First-principles data

crystalline ZrC/a-Al2O3 interface, with 2 O/nm² at the interface by r2SCAN (remark: a learned potential made the glass; this method failed its lab check) → eWF 3.560 eV
CaIr/a-Al2O3 interface by r2SCAN (remark: a learned potential made the glass; this method failed a lab check: effective work function on HfO₂) → eWF 3.342 eV
crystalline Ir3V/a-Al2O3 interface, with 7 O/nm² at the interface by r2SCAN (remark: a learned potential made the glass; this method failed its lab check) → eWF 6.022 eV
largely disordered RuTl on amorphous HfO2 with 2 O/nm² between them by r2SCAN (remark: a learned potential made the glass; this method failed its lab check) → eWF 4.658 eV
InSi/a-HfO2 interface by r2SCAN (remark: a learned potential made the glass; this method failed a lab check: effective work function on HfO₂) → eWF 4.046 eV
Sb3Be/a-SiO2 interface by r2SCAN (remark: a learned potential made the glass) → eWF 3.985 eV, work function of the separated electrode 4.200 eV, unrelaxed work of separation 0.265 J m⁻²
Sb3Si/a-Al2O3 interface by r2SCAN (remark: a learned potential made the glass; this method failed a lab check: effective work function on HfO₂) → eWF 4.557 eV
largely disordered Al3Be/a-ZrO2 interface, with 7 O/nm² at the interface by r2SCAN (remark: a learned potential made the glass; this method failed its lab check) → eWF 3.608 eV
crystalline PtTa/a-Al2O3 interface by r2SCAN (remark: a learned potential made the glass; this method failed its lab check) → eWF 4.278 eV
crystalline HfYC2/a-ZrO2 interface by r2SCAN (remark: a learned potential made the glass; this method failed its lab check) → eWF 3.562 eV
crystalline RuW on amorphous HfO2 with 7 O/nm² between them by r2SCAN (remark: a learned potential made the glass; this method failed its lab check) → eWF 5.072 eV
PtSn/a-SiO2 interface by r2SCAN (remark: a learned potential made the glass) → eWF 4.470 eV, work function of the separated electrode 4.380 eV, unrelaxed work of separation 0.101 J m⁻²
MoPd/a-HfO2 interface by r2SCAN (remark: a learned potential made the glass; this method failed a lab check: effective work function on HfO₂) → eWF 4.317 eV
largely disordered Au3Re on amorphous Al2O3 with 4.5 O/nm² between them by r2SCAN (remark: a learned potential made the glass; this method failed its lab check) → eWF 6.325 eV
Cd3Al/a-HfO2 interface by r2SCAN (remark: a learned potential made the glass; this method failed a lab check: effective work function on HfO₂) → eWF 3.614 eV
largely disordered AlCa/a-Al2O3 interface, with 4.5 O/nm² at the interface by r2SCAN (remark: a learned potential made the glass; this method failed its lab check) → eWF 2.975 eV